Simulation summary

Q: What does PET-OMat-S (machine-learned potential) give for the neutral vanadium vacancy (Vac_V) in Cu3VSe4 (copper vanadium selenide) (space group P-43m) (relative to the pure elements, supercell of 32 atoms)?
A: The ΔEf is 4.5 eV.

Q: What does PET-OMat-S (machine-learned potential) give for a neutral In vacancy (site 2 of 2) in InGaAlN3 (space group P3m1) (36-atom cell, from the pure elements)?
A: The ΔEf is 5.5 eV.

Task: estimate the revPBE result for a neutral Co vacancy in Na2CoAlO4 (space group C2/m) (32-atom cell, from the pure elements) (remark: doubtful: it includes the strain energy of another functional's geometry).
Answer: ΔEf 3.5 eV

Q: What does PET-OMat-S (machine-learned potential) give for a neutral Ge vacancy in a sheet of GeBiSbTe4 (28-atom cell, from the pure elements)?
A: The ΔEf is 1.2 eV.

Q: What does PET-MAD-S 1.6 (machine-learned potential) give for neutral B in an interstitial position (B_i) in BeAu (space group P2_13) (32-atom supercell, Be-rich conditions)?
A: The ΔEf is 2.0 eV.

Q: What does PET-MAD-S 1.6 (machine-learned potential) give for a neutral S-on-Se antisite defect (SSe) in Li3PS2Se2 (space group Fmm2) (relative to the pure elements, supercell of 32 atoms)?
A: The ΔEf is -0.4 eV.

Q: What does PET-OMat-S (machine-learned potential) give for a neutral Ga-on-In antisite defect (GaIn) in ordered Ga0.5AlIn0.5O3 (space group R3) (relative to the pure elements, supercell of 40 atoms)?
A: The ΔEf is -0.7 eV.

Q: What does r²SCAN+D4 give for a neutral Br interstitial in Sr3AsBr3 (space group Pm-3m) (28-atom cell, from the pure elements) (remark: doubtful: it includes the strain energy of another functional's geometry)?
A: The ΔEf is -1.1 eV.

Q: What does r2SCAN give for a neutral W-on-Mo antisite defect (WMo) in MoWB (space group P3m1) (relative to the pure elements, supercell of 27 atoms)?
A: The ΔEf is 0.0 eV.

Q: What does LDA give for a neutral Br interstitial in matlockite-type BaFBr (space group P4/nmm) (24-atom cell, from the pure elements) (remark: doubtful: it includes the strain energy of another functional's geometry)?
A: The ΔEf is 1.7 eV.

Task: estimate the r²SCAN+D4 result for the neutral Br vacancy (VBr) in PbFCl-type bismuth oxybromide (relative to the pure elements, supercell of 24 atoms) (remark: doubtful: it includes the strain energy of another functional's geometry).
Answer: ΔEf 3.4 eV

Q: What does PBE+D3(BJ) give for a neutral S vacancy in In3GaSe3S (space group P3m1) (32-atom cell, from the pure elements) (remark: doubtful)?
A: The ΔEf is 2.6 eV.